Calculated properties

r2SCAN predicts that Ge migration by the vacancy mechanism in PtAl2 (space group Fm-3m) (on Al's site, paired with a vacancy of Al, rich limits set by the pure elements or spontaneous vacancies, ignoring other compounds) (remark: this method missed its lab check; diffusion in real samples may be far faster) has an activation energy of diffusion with equilibrium vacancies (Pt-rich) of 2.13 eV and an activation energy of diffusion with equilibrium vacancies (Al-rich) of 3.58 eV.
PBEsol ΔSCF on r2SCAN+rVV10 geometries gives a C atom (in a molecule with no bond to the surface; bonded to 3 H and Si; one of 3 alike) of intact adsorbed SiMe3(OH) on non-crystalline SiO2 carrying 4.1 OH per nm² of surface (adsorbate coverage of 0.69 per nm²) (remark: not checked against measurements; one small patch, and a learned potential made the glass; the surface is metastable, as it has a lower form) a core-level C 1s binding-energy shift (relative to C bonded to 3 H and Si in gaseous SiMe3(OH)) of -0.48 eV.
HSE06 predicts that a W-on-Hf substitution in ordered Hf0.5Zr0.5O2 (space group Pc) (polar orthorhombic phase, Hf and Zr in alternate (001) planes, charge -2, spin 1, about C1 symmetry, nucleus: O with 1 Hf at 2.10 Å, 1 W at 2.10 Å and 2 Zr at 2.14 to 2.20 Å, 2.1 Å from the atom with the most spin) (remark: this charge is never the stable one) has an isotropic ¹⁷O hyperfine coupling a of 1.19 MHz, an axial ¹⁷O hyperfine coupling b (A∥ = a + 2b) of 2.38 MHz, a quadrupole coupling eQVzz/h of ¹⁷O of -1.35 MHz, a field-gradient asymmetry η of 0.58, a net spin on the atom (in its Voronoi cell) of 0.048 electrons and a net p spin on the atom (in its PAW sphere) of 0.007 electrons.
r2SCAN+rVV10 gives HF-modified GaN(0001) (5.7 HF adsorbed per nm², top Ga initially 75% NH2-capped and 25% NH3-capped) (simulation cell with a 1.05 nm² cross-section parallel to the surface) (remark: the polar slab has an unscreened field) a number of broken back bonds in the cell of 0.
HSE06 predicts that the complex formed by a S-on-O substitution and a Ti-on-Hf substitution in monoclinic HfO2 (space group P21/c) (charge -2, spin 1, on the O site with 3 Hf at a mean 2.08 Å, about C1 symmetry, nucleus: Hf with 6 O at 2.02 to 2.29 Å and 1 S at 2.51 Å, 3.46 Å from the atom with the most spin) (remark: hardly checked against measurements for such a metal; the isotropic part lacks core polarization) has a principal ¹⁷⁷Hf hyperfine value (smallest in size) of 9.13 MHz, a principal ¹⁷⁷Hf hyperfine value (middle in size) of 9.33 MHz and a principal ¹⁷⁷Hf hyperfine value (largest in size) of 9.98 MHz.
CCSD(T)//ωB97X-D3(BJ) gives AlCl2(Me-amd)(g) → AlCl2(g) + Me-amd(g) (Me-amd: N,N'-dimethylacetamidinato) (remark: not checked against measurements) a bond dissociation energy at 0 K of 5.39 eV.
r2SCAN on HSE06 geometries predicts that a Sc-on-Al substitution in α-Al2O3 (space group R-3c) (charge -1, spin 1/2, about C1 symmetry, nucleus: O with 4 Al at 1.85 to 1.98 Å, 3.31 Å from the atom with the most spin) has a quadrupole coupling eQVzz/h of ¹⁷O of 2.20 MHz and a net spin on the atom (in its Voronoi cell) of 0.022 electrons.
HSE06+rVV10 on r2SCAN+rVV10 geometries predicts that V single atom on defective free-standing 1H-MoSe2 monolayer with a four-atom vacancy (1 Mo + 3 neighbouring Se) cut from the upper side (remark: not checked against measurements; leaving the opening costs more) has a barrier to pass through the sheet from where it lands (from above) of 0.77 eV and a barrier to pass through the sheet from where it lands (from below) of 0.77 eV.
ωB97M-V//ωB97X-D3(BJ) predicts that the reactant adduct in the vapor-phase protolysis step Ta(NH2)3Cl2 + NH3 → Ta(NH2)4Cl + HCl (S = 0) (remark: not checked against measurements) has an enthalpy at 298 K relative to the separated reactants of -80.1 kJ/mol.
HSE06 on r2SCAN geometries gives a Zn atom (bonded to 4 O; 3.87 Å from the defect) at an O vacancy holding one H (charge -1; as H on metal; the missing O was bonded to 1 In and 3 Zn; nearest metals Zn at 1.7 Å, Zn at 1.9 Å, Zn at 2.0 Å, In at 2.4 Å and Zn at 3.6 Å) in amorphous oxide with a metal composition of In:Ga:Zn = 1:1:4 (remark: such values missed their lab check; a learned potential made the glass; it may ionize in a larger cell; metals trap two of the electrons, and in HSE06 such forms are almost never as stable as charge +1; includes a lasting rearrangement of the glass) a quadrupole coupling C_Q of ⁶⁷Zn of -25.9 MHz.
HSE06 on r2SCAN geometries gives a Ga atom (bonded to 5 O at 1.81 to 2.24 Å) in amorphous In-Ga-Zn oxide (In:Ga:Zn = 2:1:3) (defect-free, quenched sample 5) (remark: such values missed their lab check; a learned potential made the glass) a quadrupole coupling C_Q of ⁷¹Ga of -29.8 MHz.
harmonic transition-state theory on rev-vdW-DF2 predicts that the reaction Ni(iPr-dad)2* → Ni(iPr-dad)* + iPr-dad* on Ni/Si-terminated NiSi(111) precovered with 0.6 iPr-dad per nm² (1.54 nm² cell, iPr-dad: 1,4-diisopropyl-1,4-diazabutadiene) (remark: this method missed its lab check on clean surfaces' barriers; the layer rearranges into a higher form than its reference, and a lower one may exist; DFT didn't follow the whole path; may be too fast, as any rise to the separated fragments isn't counted) has a log10 of the forward rate constant in s⁻¹ (200 °C) of 8.3, a log10 of the forward rate constant in s⁻¹ (300 °C) of 9.2 and a log10 of the forward rate constant in s⁻¹ (400 °C) of 9.8.
r2SCAN with HSE06 band edges gives a Ca-on-In substitution in ordered In0.25Al0.75As (space group P-43m) (ordered alloy, under the most favorable growth conditions for the defect, Δμ_Ca = -2.56 eV and Δμ_In = -0.74 eV relative to the elemental phases) (remark: the defect may not keep this charge in a larger cell; not checked against measurements) a formation energy with Fermi level at valence band top (charge +1) of 2.79 eV.
ωB97M-V/SMD//B3LYP-D4 gives the aqueous-phase reaction of H2O with Si(OH)3-SiH2SiH3 (Si cluster model) that breaks the Si-Si bond (associative pathway in pure water, 3 extra explicit H2O) (remark: this method missed its lab check) an electronic energy of the reactant complex relative to the separated reactants of -44.1 kJ/mol, an electronic energy of the first transition state relative to the separated reactants (Si-O forms) of -1.1 kJ/mol, an electronic energy of the first intermediate relative to the separated reactants (adduct) of -4.3 kJ/mol, an electronic energy of the second transition state relative to the separated reactants (Si-Si breaks and H transfer) of 33.6 kJ/mol, an electronic energy of the second intermediate relative to the separated reactants (with the bond broken and a new group on the center) of 9.2 kJ/mol and an electronic energy of the third transition state relative to the separated reactants (2 H transfers) of 21.8 kJ/mol.
PW6B95-D3(BJ)//ωB97X-D3(BJ) predicts that the gas-phase protolysis Ti(CH3)2Cp2 + N2H4 → Ti(NH2NH)(CH3)Cp2 + CH4 (remark: the same calculation in ωB97M-V missed its lab check on activation energies) has an activation enthalpy at 298 K (from separated reactants, singlet path) of 96.6 kJ/mol.
BEEF-vdW on rescaled rev-vdW-DF2 geometries gives the Al/Co-terminated (110) face of CoAl with one zirconium atom substituted at a top-layer aluminum site (remark: the same calculation in rev-vdW-DF2 missed its lab check on pure metals) a substitution energy (Zr taken from solid Zr, Al returned to solid Al) of -0.06 eV and a segregation energy (from the like site 4.1 Å deep, negative if this site is favored) of -1.01 eV.
DD-r2SCAN predicts that the complex formed by an Al-on-Ga substitution and an O-site vacancy in beta-Ga2O3 (space group C2/m) (3 Ga around the O site (mean 1.91 Å) and 6 O around the Ga site (mean 2.00 Å), M = 0 μ_B for charge +2, 1 μ_B for charge +1, charge +2 in its metastable form) (remark: one charge is never the lowest (negative U); the pair isn't bound at some charges; from an extrapolated curve; such values missed their lab check) has a relaxation energy (charge +1, from the geometry of charge +2) of 2.34 eV.
r2SCAN+rVV10 gives the band of the antisymmetric Ru-O stretch of O bonded to C and three Ru (mixed with the skeletal bend at Ru bonded to O and 9 Ru; 2 modes per cell) at the reacting site before the step OMe* → O* + CH3* (earlier: OMe is adsorbed alone) on bare Ru(0001) surface (cell covering 1.0 square nanometres) (remark: such values missed their lab check in r2SCAN+rVV10) a harmonic wavenumber (intensity-weighted mean) of 333 cm-1 and a harmonic wavenumber with D in place of H of 320 cm-1.
r2SCAN on HSE06 geometries gives N on O's site next to S on O's site in wurtzite ZnO (space group P63mc) (charge 0, spin 1/2, about Cs symmetry, nucleus: N with 4 Zn at 1.97 to 1.98 Å, part of the defect and with the most spin) a quadrupole coupling eQVzz/h of ¹⁴N of 4.22 MHz and a net spin on the atom (in its Voronoi cell) of 0.606 electrons.
r2SCAN predicts that an O atom (bonded to 2 In and 2 Zn; 3.64 Å from the defect) at interstitial H (charge -1; as H on metal; nearest metals In at 1.9 Å, In at 2.0 Å, Zn at 2.5 Å, Zn at 2.8 Å and In at 3.0 Å) in amorphous In-Zn oxide (In:Zn = 2:1) (remark: such values missed their lab check; a learned potential made the glass; usually not the lowest form at this charge) has a quadrupole coupling C_Q of ¹⁷O of -1.89 MHz and a field-gradient asymmetry η of 0.34.
r2SCAN on r2SCAN+rVV10 geometries gives the reaction Nb-O + CH3OH → Nb-OCH3 + H-O of one molecule with one Nb-O bond in vitreous Nb2O5 (breaking one 3.39 Å bond, chosen for its low saddle-point energy, between an attacked Nb with 5 O ligands and a leaving O linking 2 Nb at 113° and 134° to the bond) (remark: not checked against measurements; a learned potential made the glass; other bonds change too; the search is unsure in glasses with a metal; counted from a lower form of the glass) an energy of the molecule beside the bond before it reacts (relative to the free gas and the empty glass) of -0.27 eV.
PBEsol gives a (001) rs-MgO/rs-ZnO SL (alternating 2 and 2 cation planes, zero stress) (remark: not checked against measurements) an energy relative to 0.5 rock-salt MgO + 0.5 wurtzite ZnO of 107.1 meV per formula unit.
DD-PBE0 on HSE06 geometries gives Ga on Si's site next to S on C's site in 4H-SiC (space group P63mc) (4H polytype, charge 0, spin 1/2, on the hexagonal site of C and the hexagonal site of Si, about C1 symmetry, nucleus: C with 4 Si at 1.87 to 1.90 Å, 4.52 Å from the atom with the most spin) (remark: may not be the lowest state of this charge; the cell is far too small for this state; sensitive to the k-mesh; rough, as it's sensitive to the k-mesh) an isotropic ¹³C hyperfine coupling a of 35.2 MHz and an axial ¹³C hyperfine coupling b (A∥ = a + 2b) of 0.59 MHz.
HSE06 predicts that the complex formed by a Si-on-Al substitution and a N self-interstitial in wurtzite AlN (space group P63mc) (charge +1, spin 1/2, about Cs symmetry, nucleus: Al with 4 N at 1.87 to 1.88 Å, 3.7 Å from the atom with the most spin, mean of 2 alike) (remark: the isotropic part lacks core polarization) has a principal ²⁷Al hyperfine value (smallest in size) of 3.32 MHz, a principal ²⁷Al hyperfine value (middle in size) of 3.37 MHz and a principal ²⁷Al hyperfine value (largest in size) of 5.05 MHz.
RPBE on r2SCAN+rVV10 geometries predicts that isolated Sn atom on substrate-free 1T-PtSe2 single layer with a cross-layer Se vacancy pair on nearest-neighbour top and bottom sites (remark: the same calculation in r2SCAN+rVV10 missed its lab check; may not be converged) has an energy relative to an adatom on the pristine sheet (at its deepest site) of -1.97 eV.
LAK on r2SCAN geometries gives AlP (F-43m) with Se on 3.12% of the P sites (7.6×10²⁰ cm⁻³) (periodic array of neutral dopants, at the undoped r2SCAN lattice, no spin-orbit coupling) (remark: not checked against measurements) a shift of the valence band edge on doping (aligned at the host's cores) of -0.059 eV, a spectral weight kept by the valence band edge of 99 %, a share of the valence band edge on Se of 1.2 %, a shift of the conduction band edge on doping (aligned at the host's cores) of -0.045 eV, a spectral weight kept by the conduction band edge of 99 % and a share of the conduction band edge on Se of 2.0 %.
G0W0@ωB97X-D3(BJ)//ωB97X-D3(BJ) gives gaseous Fe(CO)(NO) (name: carbonyl(nitrosyl)iron) (remark: not checked against measurements; spin-contaminated) a binding energy of occupied level 1 (counted from the highest, with levels of like energy grouped) of 7.8 eV, a binding energy of occupied level 2 (counted from the highest, with levels of like energy grouped) of 7.9 eV, a binding energy of occupied level 3 (counted from the highest, with levels of like energy grouped) of 8.2 eV, a binding energy of occupied level 4 (counted from the highest, with levels of like energy grouped) of 8.4 eV, a binding energy of occupied level 5 (counted from the highest, with levels of like energy grouped) of 9.3 eV and a binding energy of occupied level 6 (counted from the highest, with levels of like energy grouped) of 9.7 eV.
PBEsol gives the band of the scissor of NH2 bonded to Si (the higher in wavenumber of 2 such; one mode per cell) at the reacting site before the step N-HfCl(NH2)2* + NH3 → N-Hf(NH2)3* + HCl (earlier: HfCl4 binds at N-H and loses Cl as HCl, then NH3 replaces the grafted group's Cl with NH2, releasing HCl (twice)) on β-Si3N4(0001) surface terminated with 6.0 NH2 and 6.0 NH per nm² (cell covering 1.5 square nanometres) (remark: not checked against measurements; rough, from few k-points) an infrared intensity (per cell, summed over both in-plane directions) of 21 km/mol.
r2SCAN gives (111) cleavage through a layer of substitutional Zr on Ir sites in Ir (space group Fm-3m) (zirconium sheet concentration 3.91/nm², equivalent to 1 in every 4 primitive planar cells, neutral supercell, split at an interlayer distance of 2.22 Å) a traction (at a rigid opening of 0.25 Å) of 34.0 GPa, a traction (at a rigid opening of 0.45 Å) of 39.9 GPa, a traction (at a rigid opening of 0.65 Å) of 37.5 GPa, a traction (at a rigid opening of 0.9 Å) of 30.4 GPa, a traction (at a rigid opening of 1.4 Å) of 16.2 GPa and a traction (at a rigid opening of 2.2 Å) of 4.73 GPa.
r2SCAN ΔSCF on r2SCAN+rVV10 geometries predicts that a surface Ga atom (bonded to 3 As, and to N of the adsorbate; 0.2 Å below the adsorbate-free surface's top heavy atom) beside intact adsorbed ZrCp(NMe2)3 on clean GaAs(110) surface (adsorbate coverage of 0.74 per nm²) (remark: its lab check passed, but had no case like this) has a core-level Ga 2p3/2 binding-energy shift (relative to the substrate's own line) of -0.21 eV, an initial-state part of the Ga 2p3/2 shift (relative to the substrate's own line) of -0.45 eV and a final-state (screening) part of the Ga 2p3/2 shift (relative to the substrate's own line) of 0.24 eV.
HSE06 (partly with r2SCAN force constants) + T-matrix and Boltzmann transport gives a Na-on-In substitution in c-In2O3 (C2 site of the In sublattice, net charge -2, 1x10^20 defects per cm^3, ignoring scattering by free electrons and holes) (remark: the same calculation in r2SCAN missed its lab check on dopants that give free carriers; the change in the bonds probably reaches beyond the atoms calculated) a mean phonon-defect scattering rate from the mass change alone (0.5 THz) of 0.0091 ns⁻¹, a mean phonon-defect scattering rate from the mass change alone (1 THz) of 0.14 ns⁻¹, a mean phonon-defect scattering rate from the mass change alone (1.5 THz) of 0.64 ns⁻¹, a mean phonon-defect scattering rate from the mass change alone (2 THz) of 1.9 ns⁻¹, a mean phonon-defect scattering rate from the mass change alone (3 THz) of 9.3 ns⁻¹ and a mean phonon-defect scattering rate from the mass change alone (4 THz) of 32 ns⁻¹.
r2SCAN+rVV10 with HSE06 band edges gives interstitial F in stibnite Sb2S3 (space group Pnma) (remark: a lower state may be missing; an unsure finite-size correction; the guest may have taken a host atom's site) a transition level above valence band (+5/+3) of 0.42 eV and a transition level below conduction band (+5/+3) of 1.41 eV.